Calculated properties

We ran DFT-r2SCAN on Ge2Sn2S3Se (R3m, #160) (remark: doubtful: it relaxed to a cell whose proportions differ from the given one's by over 8%; without LO-TO splitting) and found that its highest zone-center phonon is 267 cm⁻¹.